Computed values

compound	space group	case	method	remark	E_f [eV]
PbFCl-type BaFCl	-	neutral barium vacancy defect, relative to the pure elements, supercell of 24 atoms	PBEsol	-	11.41
WMo₂S₂Se₄	-	neutral tungsten on the selenium site (next to 1 Mo and 2 W) in a sheet, relative to the pure elements, supercell of 27 atoms	LDA	doubtful: it includes the strain energy of another functional's geometry	6.57
AlSb	P3m1	neutral Al vacancy, under +2.25% of biaxial strain in the (0001) plane, 36-atom cell, Sb-rich	PBE	doubtful: it includes the strain energy of another functional's geometry	1.99
LiLaSnP2	Pmmm	neutral P vacancy, 30-atom cell, from the pure elements	PBEsol	-	1.14
tetragonal Zn₂SeS	P4̄m2, tetragonal	neutral lithium at an interstitial site, (001) biaxial strain ε = +2%, 32-atom cell, relative to the pure elements	PBE	doubtful: it includes the strain energy of another functional's geometry	0.95
WIr3O8	Immm	neutral N interstitial, 24-atom cell, from the pure elements	PBE	-	3.36
orthorhombic YSc₂N₃	Pmmm, orthorhombic	neutral scandium on the yttrium site, relative to the pure elements, supercell of 24 atoms	PBEsol	-	-0.69
trigonal Mo₂S₃Te	P3m1, trigonal	neutral molybdenum on the tellurium site, relative to the pure elements, supercell of 24 atoms	r2SCAN+rVV10	-	3.49